Sr2AuN in R-3m
functional: DFT-r2SCAN
mh* (ab plane): 8.4 m₀
hole mass parallel to the c-axis: 19 m₀

Ba3PdSn3 in C2/m
functional: DFT-r2SCAN
density of states at the Fermi energy including spin-orbit interaction: 0.26 per eV per atom

tetragonal Ca2Ni3RuGe4 in P-4m2, #115
functional: DFT-r2SCAN
bulk modulus B0: 115 GPa

gamma-Nb4N3 in I4/mmm
functional: DFT-r2SCAN
elastic tensor component C11: 640 GPa
elastic tensor component C12: 115 GPa
elastic tensor component C13: 149 GPa
elastic tensor component C33: 605 GPa
elastic tensor component C44: 104 GPa
elastic tensor component C66: 137 GPa

tetragonal Ta2NiB2 in P4/mbm, #127
functional: DFT-r2SCAN
density of states at the Fermi energy including spin-orbit interaction: 0.47 per eV per atom
cohesive energy Ec including the spin-orbit interaction: 7.07 eV atom⁻¹

triclinic C10H12N2O4S in P-1, #2
functional: r²SCAN+rVV10
average Bader charge of C: 0.56 e
average Bader charge of H: 0.14 e
average Bader charge of O: -1.20 e
average Bader charge of N: -1.30 e
average Bader charge of S: 0.15 e

tetragonal Sc2Mg2Ag2AuZn in P-4m2, #115
functional: DFT-r2SCAN
density of states at the Fermi energy including spin-orbit interaction: 0.55 per eV per atom

tetragonal MnCu3 in I4/mmm, #139
functional: DFT-r2SCAN
mean atoms-in-molecules (AIM) basin volume for Mn: 11.2 Å3
mean atoms-in-molecules (AIM) basin volume for Cu: 12.6 Å3

tetragonal La2Pd4Sb3As in P-4m2, #115
functional: DFT-r2SCAN
electronic density of states at the Fermi level N(EF): 0.35 per eV per atom

orthorhombic Mg3Ir2In in Cmmm, #65
functional: DFT-r2SCAN
Mg–Ir nearest-neighbor distance: 2.72 angstrom
Mg–In nearest-neighbor distance: 2.86 angstrom

InSn in Cmmm
functional: DFT-r2SCAN
mean atoms-in-molecules (AIM) basin volume for In: 25.4 Å3
mean atoms-in-molecules (AIM) basin volume for Sn: 28.5 Å3

monoclinic CsRbTl2F4 in P2/m, #10
functional: r²SCAN shifted to the HSE06 gap
refractive index at 589 nm normal to the ab plane: 1.76
refractive index for 589 nm light polarised parallel to the b-axis: 1.79
refractive index along the a axis at 589 nm: 1.79

tetragonal CaCo2Ga2B in P4/mmm, #123
functional: DFT-r2SCAN
perceptual lightness L*: 67
colour parameter a*: 7
colour coordinate b*: -2
metric chroma C*ab: 8

Sc5Ge2Sb in I4/mcm
functional: DFT-r2SCAN
V/N: 21.2 Å³ per atom

orthorhombic CaPtSn2 in Cmcm, #63
functional: DFT-r2SCAN
interband ε2 at 3 eV: 13
interband ε2 at 5 eV: 6.6

Pr2Ge2O7 in P1
functional: r²SCAN shifted to the HSE06 gap
refractive index at 589 nm for light polarized at 49° to b: 1.87
refractive index at 589 nm at 40° to the c axis: 1.87
refractive index at 589 nm in a direction 38° from the a axis: 1.91